[r²SCAN+rVV10//rev-vdW-DF2] the reaction cyclo[C(C(C)(CH))CHCHCCHCH]* → CHCHC(C(C)(CH))CHCHC* on Ru(10-11) (remark: the same calculation in rev-vdW-DF2 missed its lab check): activation barrier from the adsorbed reactant = 1.10 eV